Computed values

At the LDA level, AgInP2Se6 (monolayer, CuInP2S6-type) (uniform polarization reversal at fixed lattice) (remark: not checked against measurements) shows a barrier to ferroelectric switching of 1.88 meV per 10-atom cell.
At the PBEsol level, CuBiP2S6 (monolayer, CuInP2S6-type) (uniform polarization reversal at fixed lattice) (remark: not checked against measurements) shows a barrier to ferroelectric switching of 162.61 meV per 10-atom cell.
According to r2SCAN+rVV10, CuInP2Se6 (monolayer, CuInP2S6-type) (fixed-cell homogeneous polarization reversal path at a biaxial strain of +4%) (remark: not checked against measurements) has a barrier to ferroelectric switching of 136.49 meV per 10-atom cell.